{"compound": "periclase (magnesium monoxide)", "system": "point defect Pd_{Mg}, charge +2, no free-carrier scattering, 1e20 defects/cm³", "method": "r2SCAN + T-matrix and Boltzmann transport", "remark": "this method missed its lab check on dopants that give free carriers; the defect's scattering is probably a little low", "relative reduction in κph (300 K) [%]": 26, "defect contribution to the thermal resistivity at room temperature [m K/kW]": 6.4}
{"compound": "low-cristobalite SiO2(101) (single-silanol coverage: 4.9 nm⁻²)", "system": "band of the torsion of OH bonded to Si (one mode per cell) at the reacting site after the step O-HfCl3* + N2H4 → O-HfCl2(NHNH2)* + HCl (earlier: HfCl4 binds at O-H and loses Cl as HCl), 1.6 nm² cell", "method": "DFT (PBEsol)", "remark": "not checked against measurements; another conformer than in r2SCAN+rVV10; the product may have lower forms; rough, from few k-points", "in-plane IR intensity per cell (x + y) [km/mol]": 77}
{"compound": "near-interface N_O in an a-HfO2/a-SiO2 stack", "system": "0.7 Å into the amorphous HfO2 from interface 1, at a site bonded to 1 Hf + 1 Si", "method": "hybrid DFT (HSE06)", "remark": "one site in one model; this method missed its lab check; includes rebonding", "mass-weighted structural difference between the equilibrium geometries in charge states +1 and -1 [amu^½ Å]": 15.0}
{"compound": "organosilicate glass (SiCOH) with one methyl group to three Si (modelled as Si30C10O55H30)", "system": "reaction Si-CH3 + H2S → Si-SH + CH4 of one molecule with one Si-CH3 bond, at one 1.84 Å bond picked for a low transition state, with the attacked Si bonded to 3 O and 1 C, and the leaving C to 3 H and 1 Si at angles of 111°, 111° and 111° to the bond", "method": "r2SCAN on r2SCAN+rVV10 geometries", "remark": "not checked against measurements; the glass is a bond-switching model", "pre-reactive complex energy relative to the separated reactants (free molecule and empty glass) [eV]": -0.14}
{"compound": "NH2 adsorbed on F-precovered Ir(211) with 12.8 F atoms per nm²", "system": "1.09 nm² cell", "method": "rev-vdW-DF2", "remark": "this method missed its lab check on clean surfaces; the layer rearranges into a higher form than its reference, and a lower one may exist", "formation energy relative to NH3(g) and H2(g) [eV]": -0.86, "ΔE_ads relative to the clean surface (positive = weaker adsorption) [eV]": 0.44}
{"compound": "β-Si3N4(0001) slab capped with 6.0 NH2/nm² and 6.0 NH/nm²", "system": "etch step (*N)2(*NH)SiH + HF(g) + H2O(g) → (*N)2SiHF···*NH2 + H2O(g) (HF adding across the Si-N back bond (to *NH), with H2O as the proton's relay), 1.50 nm² cell", "method": "transition-state theory on HSE06-D3(BJ)//r2SCAN+rVV10 with a ωB97M-V cluster correction", "remark": "r2SCAN+rVV10 missed its lab check on barriers; the products lie above the transition state", "base-10 logarithm of the first-order rate constant in s⁻¹ for reaction of the adsorbed reactant at 25 °C": -7.9, "base-10 logarithm of the first-order rate constant in s⁻¹ for reaction of the adsorbed reactant at 250 °C": 0.8, "base-10 logarithm of the first-order rate constant in s⁻¹ for reaction of the adsorbed reactant at 600 °C": 5.4}
{"compound": "CaMgSi2O6 in the amorphous state", "system": "one H2 molecule", "method": "PBE0-D3(BJ) on r2SCAN+rVV10 geometries", "remark": "not checked against measurements; a learned potential made the glass; in some cells a lower path may be missing, or one of the path's saddles is unconfirmed, so the barrier may be too low", "activation energy for permeation, from the gas phase to the top of the easiest path through the glass (median of 5 cells) [eV]": 0.84, "median diffusion barrier over 5 cells (highest point on the lowest-barrier path through the glass, relative to the lowest-energy site) [eV]": 0.95}
{"compound": "zinc blende aluminum monophosphide", "system": "point defect Li_{Al}", "method": "DFT (r2SCAN)", "lithium Bader net charge at a total defect charge of -2 [e]": 0.85}
{"compound": "insertion TiF4(g) + GeH2(g) → Ti(GeH2F)F3(g)", "method": "ωB97X-D3(BJ)", "remark": "the bond is only partly broken in the product", "molar reaction entropy ΔrS at T = 298 K and p = 1 bar [J/(mol K)]": -137.9, "ZPE contribution to the enthalpy of reaction [kJ/mol]": 12.4}
{"compound": "diplatinum silicide", "space_group": "I4/mmm, No. 139", "system": "unsupported (101) film with a thickness of 1.65 nm, made, 15 atomic layers, both faces Pt-terminated and cut 0.82 Å above the next Si layer, 300 K, current along [1-1-1]", "method": "PBEsol + non-self-consistent spin-orbit coupling on rescaled r2SCAN geometries", "remark": "not checked against measurements", "Sharvin conductance per width GSh/W at a Fermi-level offset of -0.2 eV [G₀/nm]": 9.80, "Sharvin conductance per width GSh/W at a Fermi-level offset of -0.1 eV [G₀/nm]": 10.5, "Sharvin conductance per width GSh/W at a Fermi-level offset of +0.1 eV [G₀/nm]": 10.4, "Sharvin conductance per width GSh/W at a Fermi-level offset of +0.2 eV [G₀/nm]": 10.1}
{"compound": "HfO2:(Sc,P) in the polar Pca2₁ phase, on 3.12% and 3.12% of cation sites respectively", "system": "stress-free, one quasi-random Hf30ScPO64 cell, uniform polarization reversal with the polar and spacer layers swapping roles", "method": "DFT (LDA)", "remark": "not checked against measurements; another path to the same state is lower", "ferroelectric switching barrier [meV per formula unit]": 106.2}
{"compound": "HfO2:(Mg,Mo) in the polar Pca2₁ phase, on 6.25% and 6.25% of cation sites respectively", "system": "stress-free, one quasi-random Hf28Mg2Mo2O64 cell, uniform polarization reversal with oxygen crossing the cation planes, through Pbcm", "method": "r2SCAN+rVV10", "remark": "this method missed its lab check; real films switch at far lower fields", "intrinsic Ec from the steepest slope of the path (forward) [MV/cm]": 16.6, "theoretical intrinsic coercivity from the steepest slope of the polarization-reversal path, backward [MV/cm]": 15.6}
{"compound": "H_fcc/Ru(0001) at θ_H = 1", "system": "N atom (in a molecule with no bond to the surface; bonded to 2 H and C) of intact adsorbed aniline, coverage 0.99 per nm²", "method": "PBEsol ΔSCF on r2SCAN+rVV10 geometries", "remark": "not checked against measurements", "core-level N 1s binding-energy shift (relative to N bonded to 2 H and C in gaseous aniline, after adding the adsorbate-free surface's work function) [eV]": -1.28}
{"compound": "diarsenic triselenide", "space_group": "C2/m, No. 12", "system": "point defect Cd_{As}, on the 4i site with 6 Se neighbours at a mean 2.68 Å", "method": "r2SCAN+rVV10", "cadmium Bader net charge at a total defect charge of -1 [e]": 0.85}
{"compound": "Si3Ge (P-4m2) doped with antimony to 1.9×10²⁰ cm⁻³ (1.56% of the germanium sites)", "system": "ordered alloy, periodic array of neutral dopants, at the undoped r2SCAN lattice, no spin-orbit coupling", "method": "LAK on r2SCAN geometries", "remark": "the same calculation in HSE06 missed its lab check; the sampled k-points may miss some valleys", "electron optical effective mass (undoped host, same electron concentration, jellium background) [mₑ]": 0.444, "unscreened plasma frequency of the undoped host with the same number of electrons in a jellium background [eV]": 0.765}
{"compound": "Si", "space_group": "Fd-3m", "system": "interstitial Ta at the perfect screw dislocation, Burgers vector 1/2⟨110⟩, line along ⟨110⟩, core structure: glide set, reconstructed with a double period, one defect per 15.4 Å of line", "method": "HSE06 on r2SCAN geometries", "remark": "not checked against measurements", "(0/-1) transition level above the bulk valence band maximum for the defect in bulk material [eV]": 0.98}
{"compound": "non-crystalline In–Ga–Zn oxide with [In]:[Ga]:[Zn] = 4:2:3", "system": "O atom (bonded to 3 In and 1 Ga; 3.38 Å from the defect) at an O vacancy holding one H (charge -1; as H on metal; the missing O was bonded to 1 In, 1 Ga and 2 Zn; nearest metals Zn at 1.6 Å, Ga at 1.7 Å, Zn at 2.0 Å, In at 2.6 Å and Zn at 3.2 Å)", "method": "DFT (r2SCAN)", "remark": "such values missed their lab check; a learned potential made the glass; it may ionize in a larger cell; metals trap two of the electrons, and in HSE06 such forms are almost never as stable as charge +1", "electric quadrupole coupling constant C_Q of the O-17 nucleus [MHz]": 1.84, "quadrupolar asymmetry parameter ηQ": 0.89}
{"compound": "amorphous ternary oxide containing indium and zinc in a mole ratio of 2 to 1", "system": "O atom (neighbours Zn at 1.92 Å (which has 4 O), Zn at 2.02 Å (4 O), Zn at 2.05 Å (3 O), In at 2.23 Å (5 O); 2.67 Å from the defect) at interstitial H (charge -1; as H on metal; nearest metals Zn at 1.7 Å, In at 2.1 Å, In at 3.0 Å, Zn at 3.3 Å and In at 3.9 Å)", "method": "r2SCAN ΔSCF", "remark": "not checked against measurements; a learned potential made the glass; usually not the lowest form at this charge; without the cell's charged background, about 0.2 eV higher per unit of positive charge", "XPS chemical shift ΔEb of the O 1s level relative to its mean in the defect-free film [eV]": -0.42}
{"compound": "non-crystalline In–Ga–Zn oxide with [In]:[Ga]:[Zn] = 2:3:1", "system": "metal with a share of the trapped electrons at an O vacancy (charge 0)", "method": "DFT (r2SCAN)", "remark": "such values missed their lab check, which had only other elements; a learned potential made the glass; some sites may ionize in a larger cell; some sites include a lasting rearrangement of the glass", "mean magnitude of the ¹¹⁵In quadrupolar coupling constant C_Q over 26 sites where that atom is In [MHz]": 247, "lower end of the range of ¹¹⁵In C_Q magnitudes at 26 indium sites [MHz]": 92, "unsigned quadrupolar coupling C_Q of the ¹¹⁵In nucleus, greatest value among 26 sites where the species is In [MHz]": 422, "1σ spread in the magnitude of C_Q(¹¹⁵In) across 26 In sites [MHz]": 82, "¹¹⁵In C_Q magnitude (mean of the 8 sites with 3 O neighbors) [MHz]": 296, "¹¹⁵In C_Q magnitude (mean of the 13 sites with 4 O neighbors) [MHz]": 232}
{"compound": "zinc blende gallium monoarsenide", "space_group": "F-43m, No. 216", "system": "H_{i}-Cu_{Ga}, charge -1, C3v symmetry, local vibrational mode: the highest of 2, mainly a stretch of As-H", "method": "DFT (r2SCAN)", "remark": "rough, as the stretch pulls hard on its neighbours", "H→D isotope shift of the defect's harmonic vibrational frequency [cm-1]": -581.1, "harmonic isotopic frequency ratio ω_H/ωD (D substituted for the H atom of the defect)": 1.407}
{"compound": "InGaZnO4 (amorphous, low density, 4.75 g/cm³)", "system": "Ga atom (bonded to 4 O; 3.56 Å from the defect) at interstitial H (charge -1; as a hydroxyl; nearest metals In at 2.5 Å, Zn at 2.7 Å, Zn at 2.7 Å, In at 3.6 Å and Ga at 3.6 Å)", "method": "LAK on r2SCAN geometries", "remark": "such values missed their lab check; a learned potential made the glass; metals trap two of the electrons, and in HSE06 such forms are almost never as stable as charge +1", "⁷¹Ga quadrupole coupling C_Q (eQV_zz/h) [MHz]": -10.5}
{"compound": "an extra Sr atom in amorphous SiBCN with 8% H", "system": "charge 0, mean over cells' lowest sites", "method": "HSE06 on r2SCAN geometries", "remark": "not checked against measurements; the glass is a bond-switching model; the guest binds to a flaw of the glass in some cells; the glass settled further in some cells", "incorporation energy relative to an isolated Sr atom [eV]": -4.44}
{"compound": "the reaction Hf(NH2)Br4* → HfBr4* + NH2* on Hf/N-terminated HfN(100)", "method": "rev-vdW-DF2", "remark": "this method missed its lab check", "activation energy (Ea) relative to the adsorbed reactant state [eV]": 1.05}
{"compound": "TaC", "space_group": "Fm-3m", "system": "dissolved Sb, rich limits set by the pure elements or spontaneous vacancies, ignoring other compounds", "method": "PBEsol on r2SCAN geometries", "remark": "the same calculation in r2SCAN missed its lab check", "equilibrium activation energy Q for diffusion via Ta vacancies in the Ta-rich limit, measured from its lowest-energy site [eV]": 8.54, "activation energy for Ta-vacancy-mediated diffusion at equilibrium under C-rich conditions, referenced to the most stable site [eV]": 8.11}